First-principles data

Compound & Space group & Theory & min. optical phonon freq. at Γ (imag. as negative) [cm^-1] \\
\hline
PdNi4S8 & F-43m & PET-OMat-S (machine-learned potential) & 105.0 \\
Sc4Ni2GaGe4 & C2/m & GGA-PBEsol & 80.94 \\
MoInO₄ & P2₁/c & PET-OMat-S (machine-learned potential) & 64.77 \\
TiV2C2 & R-3m & GGA-PBEsol & 164.6 \\
Sr₂AgBi & Fm3̄m & MACE-MPA-0 (machine-learned potential) & 59.76 \\
yttrium disulfide (YS₂) & P2₁/c & r²SCAN & 83.67 \\
Zr₅S₂ & C2/c & GGA-PBEsol & 87.78 \\
ZrS₂IBr & P1̄ & rev-vdW-DF2 & 53.98 \\